{"formula": "MgInSnBi", "sg": "P4mm", "case": "(110) surface, 7.3 Å film", "xc": "r2SCAN+SOC", "work function [eV]": 4.08}
{"formula": "ScAuCuGa", "sg": "F-43m", "case": "(110) surface, 4.5 Å film", "xc": "EV93", "work function [eV]": 3.42}
{"formula": "Ir4Zn5", "sg": "I4/mmm", "case": "(110) surface, 11.2 Å film", "xc": "DFT (PBEsol)", "work function [eV]": 5.19}
{"formula": "Sr6Rh2Ag", "sg": "P-31m", "case": "(10-11) surface, 9.5 Å film", "xc": "DFT (PBEsol)", "work function [eV]": 2.49}
{"formula": "YSc4AlN6", "sg": "C2/m", "case": "(100) surface, 14.2 Å film", "xc": "rev-vdW-DF2", "work function [eV]": 3.38}
{"formula": "Ni2Se3", "sg": "R-3c", "case": "(0001) surface, 13.0 Å film", "xc": "hybrid DFT (HSE06)", "work function [eV]": 5.18}
{"formula": "NbNi8", "case": "(100) film, thickness ≈ 11 Å, indexed as {110} in the underlying cubic cell, Co substituted for the outermost Ni", "xc": "hybrid DFT (HSE06)", "remark": "doubtful", "work function [eV]": 4.32}
{"formula": "hexagonal Ti3In3Al2 (10-10)", "sg": "P-62m", "case": "thickness t = 12.8 Å", "xc": "DFT (r2SCAN)", "work function [eV]": 3.93}
{"formula": "orthorhombic V2WSi6 (001)", "sg": "C222", "case": "thickness t = 19.1 Å", "xc": "optB86b-vdW", "work function [eV]": 4.32}
{"formula": "orthorhombic ordered Ge0.4Si0.6C", "sg": "Imm2", "case": "sheet, 2 ML", "xc": "hybrid DFT (HSE06)", "remark": "doubtful", "work function [eV]": 4.65}
{"formula": "Ti4GeC2Bi", "sg": "P-6m2", "case": "(11-20) surface, 6.3 Å film", "xc": "DFT (PBEsol)", "work function [eV]": 3.63}
{"formula": "monoclinic ordered HfS0.5Te1.5", "sg": "C2/m", "case": "sheet, 1 monolayer", "xc": "DFT-LDA", "work function [eV]": 4.98}
{"formula": "trigonal TiVMo2N4 (11-20)", "sg": "P3m1", "case": "thickness t = 7.0 Å", "xc": "AM05", "work function [eV]": 3.46}
{"formula": "triclinic Rh2Pd13 (100)", "sg": "P-1", "case": "thickness t = 9.0 Å", "xc": "DFT (r2SCAN)", "work function [eV]": 4.80}
{"formula": "tetragonal Sc2NiAl4Ge2 (101)", "sg": "I4/mmm", "case": "thickness t = 7.8 Å", "xc": "DFT (PBEsol)", "work function [eV]": 4.19}
{"formula": "Ta2Cr", "sg": "I4/mmm", "case": "(001) surface, 9.7 Å film", "xc": "r2SCAN+rVV10", "work function [eV]": 4.29}